[r²SCAN+rVV10] Cu_3 on ML 1T-SnS2, lowest flat-lying form: minimum Cu–Cu distance within the cluster = 2.31 Å, d_min(S_surf) = 2.16 Å, qB(cluster) = 0.69 e, net Hirshfeld spin moment of the cluster = 0.0 μ_B, energy to detach the cluster from the support with its shape held frozen (positive if bound) = 3.79 eV